1. orthorhombic PbSeTe2Zn2 (Imm2): PET-OMAD-S (machine-learned potential) lowest optical phonon frequency at Γ (imaginary shown as negative) 26.10 cm-1
2. orthorhombic OSn (Pmn2_1): PBEsol+D3(BJ) (remark: doubtful: it relaxed to a cell whose proportions differ from the given one's by over 8%) lowest optical phonon frequency at Γ (imaginary shown as negative) 82.67 cm-1
3. rhombohedral ordered In0.5Al0.5N (R3m): DFT (r2SCAN) lowest optical phonon frequency at Γ (imaginary shown as negative) 146.7 cm-1
4. Bi2Te3, 2D slab, under an in-plane biaxial strain of +1%: DFT (PBEsol) lowest optical phonon frequency at Γ (imaginary shown as negative) 38.31 cm-1